According to PBEsol on HSE06 geometries, the F-Zr pair (FO–ZrY) in C-type Y2O3 (charge +1, spin 1/2, on the Y site with 6 O at a mean 2.28 Å, about C1 symmetry, nucleus: Y with 6 O at 2.24 to 2.33 Å, 3.62 Å from the atom with the most spin) has a spin density integrated over the atom's Voronoi cell of 0.070 electrons.

At the optB88-vdW//rev-vdW-DF2 level, adsorbed CH on CoAl(110) (mixed Al/Co termination, AlCl precoverage 4.4 nm⁻²) (surface cell area 0.91 nm²) (remark: the same calculation in rev-vdW-DF2 missed its lab check on clean surfaces) shows a formation energy (reference species: CH4(g), H2(g)) of 0.98 eV and a change in adsorption energy relative to the clean surface (positive = weaker binding) of 0.05 eV.